Calculated properties

1. clean (10$\bar{1}$0)-oriented GaN surface, Cl atom (bonded to Al, and to Ga of the surface; one of 2 alike) of intact adsorbed AlCl3, surface coverage 1.01 nm⁻²: r2SCAN+rVV10 (remark: at best metastable, as a reacted form is lower) Cl–Al bond length 2.40 Å, adsorbate–substrate bond distance d(Cl–Ga) 2.37 Å, vertical distance above the highest heavy atom of the adsorbate-free surface 2.1 Å